First-principles data

[HSE06-D3(BJ) on r²SCAN+rVV10 geometries] 5L WSe2 (AbA BcB AbA CaC AbA), stacking listed bottom to top, anions in uppercase (remark: not checked against measurements): Δφ (electrostatic potential in vacuum, above minus below) = 1.6 mV, 2D electric polarization along the upward surface normal = 0.014 pC/m
[RPBE] Si substituting for Mo at the coincidence interface of tetragonal MoSi2(110) with N-terminated TiN(111), one antisite atom per 0.71 nm², matched at 4:9 surface cells, rotated by 0.1°, TiN strained by 0.9% and 0.6% (remark: the same calculation in r2SCAN missed its lab check; an idealized interface, with no sites tried inside the TiN; the fracture surfaces are metastable): Rice–Wang ΔW_sep per antisite atom, antisite on the MoSi2 fracture surface (negative = embrittling) = -1.88 eV
[HSE06 on r²SCAN+rVV10 geometries] a free-standing (111) film of 2 cation layers cut from polar orthorhombic (Pca21) HfO2, polar axis c, bare (remark: not checked against measurements; the k-mesh can miss a band edge): bulk-referenced electron affinity (positive polarization face) = 1.47 eV, E_vac − E_CBM(bulk) at the negative polar face = 2.35 eV
[binary-encounter-Bethe (BEB) theory on Hartree-Fock orbitals with an ωB97M-V threshold] gaseous SiCl(OMe)3, name: chlorotrimethoxysilane (remark: not checked against measurements): maximum total electron ionization cross section σ_max = 17.8 Å², electron impact energy at maximum σ_ion = 84 eV
[DD-RSH-CAM] rutile SnO2 (P42/mnm), Cl on O's site: Cl–Sn nearest-neighbour bond length for charge +1 = 2.36 Å, displacement of Cl from the lattice site in charge state +1 = 0.29 Å
[B2GP-PLYP-D3(BJ)//ωB97X-D3(BJ)] gaseous IrCp(CO), name: carbonyl(cyclopentadienyl)iridium (remark: not checked against measurements; a ground state's spin is unsure): ionization energy without geometry relaxation = 7.12 eV, IE_ad = 6.89 eV, vertical electron affinity (VEA) = 1.53 eV, EA_adiab = 1.81 eV
[G0W0 from r²SCAN + r²SCAN relaxation energies] B-tantalum pentoxide, interstitial N (N_i) (remark: a lower state may be missing; the host's gap is unsure; not converged with the cell's size; not checked against measurements): acceptor ionization energy (0/1−) = 2.86 eV
[PBEsol on rescaled r²SCAN geometries] TaN (tantalum nitride) (P-6m2, hexagonal), unsupported (0001) film with a thickness of 0.72 nm, made, 5 atomic layers thick, Ta-terminated top and bottom, top side covered with 6.7 ordered Cl adatoms per nm², current in the [11-20] direction at 300 K (remark: not checked against measurements; a slightly lower magnetic state may exist; the adsorbed atoms are so close that they probably repel and overlap; for the clean film: functionals differ widely on its moments): G_bal/G_bal,clean along the same crystal direction = 0.556
[r²SCAN with HSE06 band edges] HfSiO4 (hafnium silicate) (I41/amd, tetragonal), As-on-Hf substitution (As_Hf) (remark: this method missed its lab check): most positive stable charge state = 1 e, lowest charge state that is stable = -3 e
[r²SCAN+rVV10] Pd4 cluster adsorbed on the bare WC(0001) surface with W termination, minimum-energy piled-up or vertical arrangement: shortest Pd-Pd distance in the cluster = 2.60 Å, minimum distance to surface W atoms = 2.59 Å, net Bader charge of the cluster = -1.63 e, net spin magnetisation of the cluster by Hirshfeld partitioning = 0.0 μ_B, adhesion energy relative to the free cluster frozen in its supported geometry (positive = bound) = 11.02 eV
[HSE06 on r²SCAN geometries] glassy In2O3, In atom (with a share of the trapped electrons; neighbours O at 2.14, 2.14, 2.16 and 2.45 Å; nearest metal In at 2.88 Å; 3.1 Å from the defect) at interstitial H (charge -1; as a hydroxyl; nearest metals In at 2.4 Å, In at 2.5 Å, In at 2.6 Å, In at 2.8 Å and In at 3.1 Å) (remark: such values missed their lab check, which had only other elements; a learned potential made the glass; the structure isn't a minimum in HSE06; metals trap two of the electrons, and in HSE06 such forms are almost never as stable as charge +1; includes a lasting rearrangement of the glass): ¹¹⁵In nuclear quadrupole coupling constant (C_Q) = 232 MHz, electric field gradient asymmetry parameter = 0.71
[r²SCAN-D4//ωB97X-D3(BJ)] the gas-phase dissociative electron attachment e⁻ + AlH2(vinyl) → AlH(vinyl) + H⁻ (remark: not checked against measurements): thermochemical threshold Eth(0 K) = 2.77 eV
[r²SCAN+rVV10] Si(110) surface with all other sites capped by H, band of the bend of SiH bonded to two Cl and Ge (the higher in wavenumber of 2 such; one mode per cell) at the reacting site after the step SiH2Cl2(g) → SiHCl2* + H* (at two bonded surface atoms (bare Ge and bare Ge)), computational cell 1.3 nm² in area (remark: the product may have lower forms): vibrational frequency in the harmonic approximation = 795 1/cm, harmonic frequency with H replaced by D = 586 1/cm
[r²SCAN+rVV10] imidazole adsorbed on hydroxylated α-Al2O3(0001), with 15.3 bridging OH per nm², adsorbed as the whole molecule, 0.73 per square nanometre: shortest nonbonded C···H distance between adsorbate C and surface H = 2.35 Å
[LC-ωPBE-D3(BJ)/SMD//B3LYP-D4] aqueous cleavage of the B-O bond of B(OH)2-OSi(OH)3 (a cluster model of borosilicate glass) by water (helped by NH4⁺), plus 3 explicit H2O, etchant conc. 1 M, proceeding associatively (remark: this method missed its lab check; the change with temperature is unreliable): log10 of the reaction rate per bond in 1/s from the Eyring equation at 80 °C with 1 M etchant = 2.0
[r2SCAN] Ir (iridium) (Fm-3m, cubic), vacancy-trapped boron, nearest neighbors of B: 5 Ir: B vibrational energy ħω (lowest of three modes, frozen host lattice) = 37 meV, second-lowest of the three local vibrational mode energies of B (host atoms fixed) = 82 meV, highest of the three localised-mode energies of boron (frozen host) = 82 meV
[RPBE//r²SCAN+rVV10] Br adsorbed on clean Mo(110), coverage 10.7 nm⁻², reaction 1/2 Br2(g) → Br(surface), periodic surface cell, 0.84 nm² in area (remark: r2SCAN+rVV10 missed its lab check): ΔEr averaged over coverage from 0 to this value = -1.38 eV, coverage-averaged reaction energy, 7.2 nm⁻² → this coverage = 0.01 eV
[scalar-relativistic r²SCAN] isolated neutral Tc–Ir diatomic system, lowest-energy state found, classical scattering from the repulsive branch, Ir incident on Tc at rest, as a function of laboratory energy (remark: not checked against measurements): nuclear stopping cross-section Sn(E) at E = 296 eV = 638 eV Å², nuclear stopping cross-section Sn(E) at E = 889 eV = 1310 eV Å², nuclear stopping cross-section Sn(E) at E = 2963 eV = 2630 eV Å², nuclear stopping cross-section Sn(E) at E = 8890 eV = 4440 eV Å²
[r²SCAN+rVV10//rev-vdW-DF2] surface step SiHOC(CH3)(CHC(CH3)(O))* → SiOC(CH3)(CHC(CH3)(O))* + H* on the Rh(111) surface (remark: the same calculation in rev-vdW-DF2 missed its lab check; the slab's lower magnetic state isn't used): transition-state energy relative to the adsorbed reactant = 0.17 eV
[r2SCAN] InGaZnO4 (IGZO) (P2/m, monoclinic), Rh-on-Ga substitution (Rh_Ga), no cation disorder, net spin moment per supercell 0 μB in charge state +2 and 1 μB in charge state +1 (remark: one charge would lose its carrier to a band): ΔQ (+2/+1) = 2.45 amu^½ Å, maximum displacement of any atom between the q = +2 and q = +1 geometries = 0.16 Å
[PBE0-D3(BJ)//ωB97X-D3(BJ)] gaseous WO2Br2, name: dibromodioxotungsten (remark: not checked against measurements): ionization energy without geometry relaxation = 11.14 eV, IE_ad = 11.07 eV, vertical electron affinity (VEA) = 1.73 eV, EA_adiab = 2.25 eV, vertical detachment energy (VDE) of the anion = 2.85 eV
[r²SCAN-D4//ωB97X-D3(BJ)] the gas-phase ion-pair formation e⁻ + Zr(OMe) → Zr⁺ + OCH3⁻ + e⁻ (remark: not checked against measurements; an atom's spin-orbit lowering may be too small): thermochemical threshold Eth(0 K) = 9.66 eV
[r²SCAN+rVV10] substrate-free Hf0.5Zr0.5O2 film 5 cation layers thick, cut parallel to the (111) plane of the non-polar Pbcn crystal, indices in the a, b, c = 4.9, 5.7, 5.2 Å setting, Hf/Zr alternating plane by plane, after adsorption of 2 H2O per side per 48 Å² cell (remark: not checked against measurements; sensitive to the arrangement of H): distance between cation planes 1 and 2, counting from the side with the higher vacuum potential = 3.055 Å, distance between cation planes 2 and 3, counting from the side with the higher vacuum potential = 3.042 Å, distance between cation planes 3 and 4, counting from the side with the higher vacuum potential = 3.042 Å, distance between cation planes 4 and 5, counting from the side with the higher vacuum potential = 3.054 Å
[rev-vdW-DF2] surface reaction SiF(CH3)3_ads → Si(CH3)3_ads + F_ads on single-crystal W(110) (remark: this method missed its lab check): transition-state energy relative to the adsorbed reactant = 0.68 eV, ETS relative to the gas-phase reactant = 0.14 eV
[LAK + Boltzmann transport with a constant mean free path] LaNi2Si (R-3m, rhombohedral), r²SCAN geometry (remark: not checked against measurements): relative resistivity change in a transverse magnetic field (orbital effect, averaged over three axes, B times mean free path of 100 T nm) = 1.0 %, relative resistivity change in a transverse magnetic field (orbital effect, averaged over three axes, B times mean free path of 1000 T nm) = 23 %, longitudinal Lorentz-force magnetoresistance Δρ/ρ0 (three-axis mean, B × mean free path = 100 T nm) = 0.52 %, longitudinal Lorentz-force magnetoresistance Δρ/ρ0 (three-axis mean, B × mean free path = 1000 T nm) = 14 %
[HSE06 (partly with r²SCAN force constants) + T-matrix] 3C-SiC (F-43m), interstitial N, neutral, 1 unpaired electron (remark: not checked against measurements; leaves out scattering by the defect's spin or reorientation; from a small supercell, whose images affect the defect strongly): ν_res for phonon scattering = 4.7 THz
[r2SCAN] F-43m InP containing 3.1×10²⁰ cm⁻³ of Mg_In defects (1.56% of In sites), non-SOC calculation, ordered array of charge-neutral dopants, undoped r2SCAN+rVV10 cell parameters (remark: not checked against measurements): Fermi level position below the valence band maximum = 0.109 eV, depth of EF below the CB edge = 1.204 eV
[DD-r²SCAN] m-zirconia, Te-on-O substitution (Te_O), oxygen site having 4 zirconium neighbours, mean distance 2.21 Å, excess of spin-up over spin-down worth 0 μB at charge +4 and 1 μB at charge +3 (remark: it has rearranged away from the named sites; one charge is never the lowest (negative U); an unsure charge correction): ΔQ (+4/+3) = 3.62 amu^½ Å, maximum displacement of any atom between the q = +4 and q = +3 geometries = 0.26 Å
[r2SCAN] monoclinic HfO2, space group P21/c, doped with samarium (12.5% of cation sites) and containing 3.12% compensating oxygen vacancies, zero external stress, random alloy modelled by one Hf28Sm4O62 SQS (remark: not checked against measurements): mean high-frequency relative permittivity = 4.46
[PBE0-D3(BJ)] the gas-phase reaction Al(CH3CH(CH2)CH3)2(Me-amd) → Al(CH3CH(CH2)CH3)(Me-amd)(CH2) + CH3CHCH3, Me-amd: N,N'-dimethylacetamidinate (remark: not checked against measurements): 298 K enthalpy of reaction = 328.6 kJ/mol, ΔS_rxn (298 K, 1 bar) = 222 J/(mol K)
[r2SCAN] Cr-substituted AlN in the zinc blende structure, with a Cr cation site fraction of 25%, zero external stress, random alloy modelled by one Al36Cr12N48 SQS (remark: not checked against measurements; a structure has almost no gap, so the k-mesh may be too coarse; an electronic state is unsure): energy difference from the wurtzite phase, E − E_wurtzite = 18.4 meV per formula unit
[HSE06 on r²SCAN geometries] amorphous In-Ga-Zn oxide (In:Ga:Zn = 2:3:1), In atom (neighbours O at 2.05, 2.09, 2.13, 2.34 and 2.38 Å; nearest metal Ga at 3.18 Å; 2.23 Å from the defect) at an O vacancy (charge +1; the missing O was bonded to 2 In and 2 Ga; nearest metals Ga at 1.8 Å, Ga at 2.1 Å, In at 2.2 Å, In at 2.5 Å and Zn at 3.3 Å) (remark: a learned potential made the glass; this form is never the stable one in HSE06): l = 0 component of the spin population in the atom's PAW augmentation sphere = 0.006 electrons, np↑ − np↓ within the atomic PAW sphere = 0.004 electrons, atomic d spin population ρd within the PAW radius = 0.002 electrons